formula & symmetry & system & functional & remark & result & expt. \\
\hline
Ca3Bi2Te6 & R-3m & compare: mixture & LDA against the same mixture relaxed again & - & LDA decomposition energy (compound minus competing-phase mixture) 17 meV atom⁻¹ & - \\
triclinic Ge4Se3S(1-12) surface & P-1, No. 2 & - & r2SCAN+rVV10 & - & surface formation energy 0.33 J m-2 & - \\
tetragonal CdAs2 (cadmium diarsenide) & P4_32_12, No. 96 & - & r²SCAN & - & density ρ 5.29 g/cm^3; E_hull (compound itself excluded from the hull) 5 meV atom⁻¹; atomization energy per atom 2.41 eV/atom & CdAs2 (tetragonal, I4122): density = 5.64 g/cm³ \\
tetragonal Ba2GeO4 (barium orthogermanate) & I4/mmm, No. 139 & (001) surface plane & r2SCAN+U & - & ionisation energy 3.08 eV & - \\
cubic FeN (iron mononitride) & F-43m, No. 216 & - & r²SCAN & - & shear elastic modulus 61 GPa; Young's modulus of elasticity 163 GPa & - \\
hexagonal Lu5Si3N & P6_3/mcm, No. 193 & - & r²SCAN & - & shear elastic modulus 73 GPa; Young's modulus of elasticity 176 GPa & - \\
monoclinic W4Nb(20-1) surface & C2/m, No. 12 & - & r²SCAN & - & surface formation energy 3.58 J m-2 & - \\
Y4Bi8Ta3PO28 & P2/m & - & r2SCANh & - & magnetic moment 0.00 μ_B/atom & - \\
monoclinic TiCrLaCaO6 & Pc, No. 7 & - & HSE06 & - & calculated band gap 3.83 eV & - \\
EuMgPd & Pnma & interstitial B & r²SCAN & - & binding energy Eb of one inserted B atom -1.38 eV; relaxation volume of one B interstitial 10.4 Å³; net cell magnetic moment change ΔM for one added B atom 0.99 Bohr magnetons & - \\
tetragonal Ir4Sc5Si10(110) surface & P4/mbm, No. 127 & - & r²SCAN & - & vacuum work function 3.81 eV & - \\
rhombohedral Mn3NiMgO8(0001) surface & R-3m, No. 166 & - & r2SCAN+U & - & ionisation energy 6.00 eV & - \\
CuNbS2 & P63mc & neutral S vacancy & r²SCAN & - & vacancy-induced change in total magnetic moment 0.00 Bohr magnetons & - \\
triclinic CuPbTlAs2S5(111) surface & P-1, No. 2 & - & r²SCAN & - & ΔE_ads of undissociated N2 at the r²SCAN level -0.06 eV & - \\
cubic MgLi2Si & P-43m, No. 215 & - & r²SCAN & - & magnetic moment 0.00 μ_B/atom & - \\
sulvanite NbCu3Te4 & P-43m, No. 215 & - & QSGW & - & minimum vertical gap Eg,dir in qsGW 2.24 eV & - \\
wurtzite-derived Mg2SbN3 & - & - & derived from a search for surface states (r2SCAN) & may differ on a face or cut of like energy & fraction of the bulk semilocal band gap retained at the surface 99 % & - \\
orthorhombic NiCr3 & Cmmm, No. 65 & - & r²SCAN & - & B0 128 GPa & - \\
monoclinic HfLa2N3 & C2/c, No. 15 & - & r²SCAN & - & mean atomic volume 17.5 Å³/atom & - \\
Er3Zn7Ga4 & C2/m & (010) surface & r²SCAN & - & vacuum work function 4.26 eV & - \\
Hf2Sb3Te & Pnnm & (210) surface & r2SCAN+rVV10 & - & surface formation energy 0.82 J m-2 & - \\
hexagonal GaTi2O(10-11) surface & P6_3/mmc, No. 194 & - & GGA-PBEsol & - & vacuum work function 3.78 eV & - \\
Ga2Te3 & Cc & (010) surface & r2SCAN+rVV10 & - & electron affinity at the semilocal level 4.08 eV; E_vac − E_VBM (semilocal DFT) 4.98 eV & - \\
TiTa6Re5 & P4/mmm & - & r2SCAN+rVV10 & - & mean atomic volume 16.1 Å³/atom & - \\
tetragonal Ba2As & I4/mmm, No. 139 & - & r²SCAN & - & magnetic moment 0.00 μ_B/atom & - \\
brownmillerite AlMnCa2O5(110) surface & - & - & r²SCAN & - & surface formation energy 1.31 J m-2 & - \\
ThGeO4 & I41/a & - & HSE06 & - & calculated band gap 6.13 eV & - \\
hexagonal V3Ta2Ge(20-21) surface & P6_3/mmc, No. 194 & - & r²SCAN & - & surface formation energy 2.59 J m-2 & - \\
Cu2CoF9 & P-3m1 & - & r²SCAN & - & density ρ 3.76 g/cm^3; E_hull (compound itself excluded from the hull) 32 meV atom⁻¹; atomization energy per atom 3.50 eV/atom & - \\
tetragonal La10Te19 & P4_2/n, No. 86 & - & HSE06 & - & calculated band gap 0.33 eV & - \\
orthorhombic Al2Cu4La & Pnma, No. 62 & - & LDA & - & magnetic moment 0.00 μ_B/atom & - \\
KP3O8 & Pnma & (100) surface & r²SCAN & - & surface formation energy 0.18 J m-2 & - \\